Within rev-vdW-DF2//r2SCAN+rVV10, the reaction O-InEt2* + O3 → O-InEt(OOOEt)* (oxidant's insertion; following O-H* + InEt3 → O-InEt2* + C2H6; the grafted In is bonded to one O and one OH of the surface) on low-cristobalite SiO2(101) with 4.9 single silanol groups per square nanometre (surface cell area 1.63 nm²) (remark: not checked against measurements; an electron probably moves on adsorption; its electronic state is in doubt; one determinant describes ozone poorly; the surface has already gained unpaired spins) is found to have an energy barrier measured from the adsorbed state of 0.04 eV. The etch step (*Ge)(*GeH)2GeF + HF(g) → (*GeH)2GeF2 + *GeH (HF breaking the Ge-Ge back bond) on Ge(110), with one H on each top Ge atom (1.36 nm² cell) was studied in rev-vdW-DF2//r2SCAN+rVV10 (remark: r2SCAN+rVV10 missed its lab check on barriers), where its activation energy Ea with respect to the adsorbed reactant state equals 1.63 eV, its transition-state energy minus the sum of the isolated reactant energies equals 1.24 eV and its ΔE‡_rev equals 1.26 eV. The reaction B(CH3)3(g) → B(CH3)2* + CH3* (dissociative adsorption) at the two atoms of one dimer (bare Si and bare Si) on otherwise Cl-terminated Si(001)-(2×1) (2.36 nm² surface cell) was studied in HSE06-D3(BJ)//r2SCAN+rVV10 (remark: r2SCAN+rVV10 missed its lab check on barriers), where its reaction barrier with respect to the adsorbed initial state equals 0.11 eV, its energy of the activated complex with the isolated reactants taken as zero equals -0.36 eV, its ΔE‡_rev equals 1.96 eV and its overall barrier Eb (biggest climb from any state to a downstream state in the energy diagram) equals 0.11 eV. The reaction Ti(NMe2)4 → Ti(NMe2)3* + NMe2* (dissociative adsorption) on clean Al(111) (surface cell area 1.10 nm²) was studied in r2SCAN+rVV10 (remark: this method missed its lab check on barriers; a higher saddle may lie on the way; a lower path may exist; crowded by its periodic images; the saddle covers only part of the step; the saddle may be that of another motion), where its energy barrier measured from the adsorbed state equals 0.50 eV, its ΔE‡ measured from the infinitely separated reactants equals -0.81 eV, its backward reaction barrier equals 0.22 eV and its max(Ej − Ei) over all states i and later states j of the reaction path equals 0.50 eV.